Computed values

We ran DFT (r2SCAN) on C7Hf4NbTa2 [C2/m] and found that its volume per atom is 11.8 Å^3/atom.
We ran hybrid DFT (HSE06) on Rb2PdF3Br [Amm2] and found that its computed energy gap is 3.16 eV.
When GeNi14V [P4/mmm] is calculated with DFT (r2SCAN) (remark: doubtful), the length of lattice vector a is 4.966 Å and the lattice constant c is 6.978 Å.
We ran DFT (r2SCAN) on the (110) surface of MoRhZr2 [Fm-3m] (9.2 Å thick film) and found that its γ_surf is 2.18 J/m2.
We ran rev-vdW-DF2 on GeInPd5 [P4/mmm] and found that its electronic density of states near the Fermi level (within about 0.4 eV) is 0.424 states/eV per atom.
When Zn substituting for Cu in ZrRh2Cu [P4/mmm] (1 in 8) is calculated with r2SCAN+D3(BJ), the energy of substitution is -0.92 eV.
When the (11-20) surface of Br6Cs2IrLi [P-3m1] (7.4 Å thick film) is calculated with HISS, the EA is 2.59 eV.
When N replacing O (site 1 of 2) in O3Ti2 [Immm] (1/27 substitution) is calculated with r2SCAN+D3(BJ), the energy of substitution is 1.94 eV.